| Formula | Space group | measured | Functional | Remark | Heat of formation [eV atom⁻¹] |
|---|---|---|---|---|---|
| Co$_3$MoSi$_4$ | R3 | - | rMS-RPBEl | doubtful: it includes the strain energy of another functional's geometry | -0.39 |
| Au$_3$CuCo$_3$Sc$_2$ | Cm | - | PBEsol | - | -0.38 |
| chalcopyrite silver indium telluride | - | formation enthalpy = -123 kJ/mol | HSE06 | - | -0.42 |
| CuNi$_2$Co$_7$ | P3m1 | - | AM05 | doubtful: it includes the strain energy of another functional's geometry | 0.03 |
| MoTa$_2$Zr$_2$C$_5$ | Imm2 | - | HSE06 | doubtful: it includes the strain energy of another functional's geometry | -0.68 |
| Ga$_2$MgSrBaAs$_4$ | Cm | - | r2SCAN | - | -0.86 |
| PNF$_2$ | Cmc2$_1$ | - | PBEsol+D3(BJ) | - | -1.75 |
| antimony oxysulfide | C2/m | - | SevenNet-0 (machine-learned potential) | - | -0.62 |
| BiLaO$_4$ | P2$_1$/c | - | r²SCAN+D4 | - | -2.23 |
| YPSe$_4$ | P$\bar{1}$ | - | PET-MAD-S 1.6+D3(BJ) (machine-learned potential) | - | -1.02 |
| As₂OSeS | C2/m | - | SOGGA | doubtful: it includes the strain energy of another functional's geometry | -0.42 |
| Mg3WN3 | Cmcm | - | vdW-DF-cx | doubtful: it includes the strain energy of another functional's geometry | -0.90 |